Calculated properties

DFT-r2SCAN run on ordered Sc0.125Al0.875N (Cm), Cd at the Al position (Cd_Al), atomically ordered alloy, substitution at the 2a Wyckoff site, 4 neighbouring N atoms, average site–N distance 1.91 Å finished: r_min(Cd–N), charge state q = 0 = 2.17 Å, Cd off-site displacement, q = 0 = 0.13 Å, r_min(Cd–N), charge state q = -1 = 2.18 Å, Cd off-site displacement, q = -1 = 0.08 Å